First-principles data

With r²SCAN+rVV10, we obtain for the band of the bend of SiH bonded to Ge and two Si (2 modes per cell) at the reacting site after the step H* + H* → H2(g) (at two bonded surface atoms (Ge-H and Ge-H)) on H-covered Si(110) (1.3 nm² cell) (remark: the product may have lower forms) a mean harmonic wavenumber weighted by IR intensity of 620 1/cm and a harmonic frequency with H replaced by D of 459 1/cm.
With rev-vdW-DF2, we obtain for the band of the twist of CH2 bonded to C and N (mixed with the rock of CH3 bonded to C; the lower in wavenumber of 2 such; one mode per cell) at the reacting site after the step O-H* + Hf(NEtMe)4 → O-Hf(NEtMe)3* + HNEtMe on α-cristobalite SiO$_{2}$(101) slab bearing 4.9 single silanols (≡Si-OH) per square nanometer of surface (1.6 nm² cell) (remark: such values missed their lab check in r2SCAN+rVV10; the product may have lower forms) a wave number (harmonic) of 1245 1/cm.